DFT results

DFT-PBEsol predicts that tetragonal ZnCoTe2 (P-4m2) (+3% biaxial strain in (001), no Poisson relaxation) has a net magnetization of 0.0 μ_B/atom.

PW91 gives a 2D sheet of FeMnTe2 (uniaxial strain ε_yy = -1%, y in-plane and ⊥ shortest lattice vector) a net magnetization of 1.0 μ_B/atom.

DFT-PBEsol predicts that monoclinic GaFeMnAs (P2_1) has a net magnetization of 0.8 μ_B/atom.

DFT-HSE06 predicts that VSn2S6 (P-3m1) has a net magnetization of 0.1 μ_B/atom.

DFT-PBE gives tetragonal AlCuAgCo (I-4m2) (biaxially strained by -1% in the (001) plane) a net magnetization of 0.0 μ_B/atom.

DFT-r2SCAN gives cubic perovskite potassium manganese fluoride (Pm-3m) a net magnetization of 0.0 μ_B/atom.

DFT-PBE predicts that cubic TiHfBaEuO6 (F-43m) has a net magnetization of 0.7 μ_B/atom.

DFT-r2SCAN gives monoclinic VCsSe2O6 (Cc) a net magnetization of 0.2 μ_B/atom.

SCAN gives tetragonal Pb2MnSr (P4/nmm) a net magnetization of 0.0 μ_B/atom.

DFT-r2SCAN predicts that monoclinic V2Ag2Na3F13 (C2/m) has a net magnetization of 0.1 μ_B/atom.

DFT-r2SCAN gives Fe6GaIn (P4/mmm) (at 10 GPa) a net magnetization of 1.8 μ_B/atom.

DFT-PBEsol gives CoAl (R-3m) (spins alternating (10-11) planes) a net magnetization of 0.0 μ_B/atom.